Simulation summary

According to r²SCAN, Rh2In9 (space group P21/c) has a plasma energy of 3.32 eV, an rms electron group velocity at E$_{F}$ of 5.49 ×10⁵ m/s, a ρ·λ of 26.4 ×10⁻¹⁶ Ω m², a smallest principal plasma frequency of 2.70 eV, a maximum plasma frequency of 3.71 eV and a resistivity scaling figure of merit ρλ for the best axis of 22.0 ×10⁻¹⁶ Ω m².
At the r²SCAN level, IrTiZr (space group Pnma) shows a V$_{zz}$(Zr) of -3.23 ×10²¹ V/m², an electric field gradient asymmetry η at the zirconium nucleus of 0.20, a modulus of the zirconium nuclear quadrupole coupling e²Qq/h of 13.7 MHz, a highest nuclear quadrupole resonance frequency of zirconium of 4.09 MHz, a V$_{zz}$(Ti) of 2.42 ×10²¹ V/m² and an electric field gradient asymmetry η at the titanium nucleus of 0.66.